We ran DD-RSH-CAM on an Ar(i) center in monoclinic ordered Sc0.125Al0.875N (space group Cm) (chemically ordered alloy) (remark: the guest may have taken a host atom's site) and found that its nearest-neighbour Ar–Al distance, charge state +3 is 2.40 Å and its nearest-neighbour Ar–Al distance, charge state +2 is 2.40 Å.